Simulation summary

Task: estimate the rev-vdW-DF2 result for the cleavage of surface-bound acetylacetonate into adsorbed CH$_3$C(O)CHC(CH$_2$)O and one hydrogen adatom on the (0001) face of Ru (acac: acetylacetonate) (remark: not checked against measurements).
Answer: reaction energy for separately adsorbed reactants and products -0.54 eV